| Compound | Symmetry | Method | Theoretical bandgap [eV] |
|---|---|---|---|
| Cu3GeO11Ta3 | R-3c | r2SCAN+U | 2.4 |
| Bi7O48PtSc7SnSr16 | P-1 | r2SCANh | 2.4 |
| V5O12 (vanadium oxide) | P-1 | r2SCAN+U | 0.1 |
| AuIn7Ga24O48 (gold indium gallium oxide) | P1 | DFT-HSE06 | 2.6 |